First-principles data

## Ba2Pd6ZnGe (C2/m)
r2SCAN results
closest Pd–Ge contact distance: 2.46 angstrom
closest Pd–Zn contact distance: 2.57 angstrom
closest Ba–Pd contact distance: 3.21 angstrom

## BiGaTe3 (P21/m)
r2SCAN+rVV10 results
closest Ga–Te contact distance: 2.54 angstrom
closest Bi–Te contact distance: 3.03 angstrom

## Mg14AlCrO16 (Pmmm)
r2SCAN+U results
closest Al–O contact distance: 1.82 angstrom
closest Mg–O contact distance: 1.97 angstrom
closest Cr–O contact distance: 2.09 angstrom

## Sc3RhGa3Ge2 (P-62m)
r2SCAN results
closest Rh–Ga contact distance: 2.58 angstrom
closest Ga–Ge contact distance: 2.59 angstrom
closest Sc–Rh contact distance: 2.75 angstrom

## La2Pt2Te (P4/mbm)
r2SCAN+rVV10 results
NN Pt–Pt separation: 2.76 angstrom
closest La–Pt contact distance: 2.99 angstrom
closest Pt–Te contact distance: 3.17 angstrom

## HoVB4 (Pbam)
r2SCAN results
NN B–B separation: 1.76 angstrom
closest V–B contact distance: 2.28 angstrom
closest Ho–B contact distance: 2.61 angstrom

## LaNi4In (F-43m)
r2SCAN results
NN Ni–Ni separation: 2.49 angstrom
closest La–Ni contact distance: 2.96 angstrom
closest Ni–In contact distance: 2.96 angstrom

## Tl2BiSbS4 (Imma)
r2SCAN+rVV10 results
closest Sb–S contact distance: 2.80 angstrom
closest Bi–S contact distance: 2.85 angstrom
closest Tl–S contact distance: 3.08 angstrom

## Sr2PdAuIn4 (Amm2)
r2SCAN results
closest Pd–In contact distance: 2.79 angstrom
closest Au–In contact distance: 2.84 angstrom
closest Sr–Pd contact distance: 3.12 angstrom
closest Sr–Au contact distance: 3.17 angstrom

## Sc4CS2 (Cmmm)
r2SCAN results
closest Sc–C contact distance: 2.27 angstrom
closest Sc–S contact distance: 2.54 angstrom

## KCeSe2 (R-3m)
r2SCAN+rVV10 results
closest Ce–Se contact distance: 2.99 angstrom
closest K–Se contact distance: 3.32 angstrom

## Sc5IrAu2 (Pbam)
r2SCAN results
closest Sc–Ir contact distance: 2.54 angstrom
closest Sc–Au contact distance: 2.71 angstrom

## FrLiCmO3 (Cmcm)
r2SCAN results
closest Li–O contact distance: 1.93 angstrom
dNN(Cm–O): 2.26 angstrom
closest Fr–O contact distance: 3.24 angstrom

## C9H10CuN6O (P-1)
r2SCAN+rVV10 results
closest C–H contact distance: 1.08 angstrom
NN N–N separation: 1.15 angstrom
closest C–O contact distance: 1.28 angstrom
closest C–N contact distance: 1.30 angstrom
closest Cu–N contact distance: 1.92 angstrom

## La2ZrAg (P4/mmm)
r2SCAN results
closest La–Ag contact distance: 3.30 angstrom
closest La–Zr contact distance: 3.46 angstrom

## Cs4La3NpS8 (R-3m)
r2SCAN+rVV10 results
closest Np–S contact distance: 2.86 angstrom
closest La–S contact distance: 2.91 angstrom
closest Cs–S contact distance: 3.51 angstrom

## C15H10O2 (P-1)
r2SCAN+rVV10 results
closest C–H contact distance: 1.08 angstrom
closest C–O contact distance: 1.21 angstrom
NN C–C separation: 1.35 angstrom

## AgBi2GeTe4 (P2/m)
r2SCAN+rVV10 results
closest Ag–Te contact distance: 2.98 angstrom
closest Ge–Te contact distance: 2.98 angstrom
closest Bi–Te contact distance: 3.16 angstrom

## LaRuZn4 (Pmma)
r2SCAN results
closest La–Ru contact distance: 2.47 angstrom
closest Ru–Zn contact distance: 2.50 angstrom
NN Zn–Zn separation: 2.65 angstrom

## Li5MoBr8 (Cmmm)
r2SCAN+U results
closest Mo–Br contact distance: 2.63 angstrom
closest Li–Br contact distance: 2.65 angstrom

## EuMn2O3 (P-3m1)
r2SCAN+U results
closest Mn–O contact distance: 2.26 angstrom
closest Eu–O contact distance: 2.45 angstrom

## BaRh6B4 (P6/mmm)
r2SCAN results
closest Rh–B contact distance: 2.15 angstrom
closest Ba–Rh contact distance: 3.19 angstrom

## V2NiPd9 (P4/mmm)
r2SCAN results
closest V–Pd contact distance: 2.67 angstrom
closest Ni–Pd contact distance: 2.73 angstrom
NN Pd–Pd separation: 2.73 angstrom

## Ca2SeAt2 (R-3m)
r2SCAN+rVV10 results
closest Ca–Se contact distance: 3.01 angstrom
closest Ca–At contact distance: 3.19 angstrom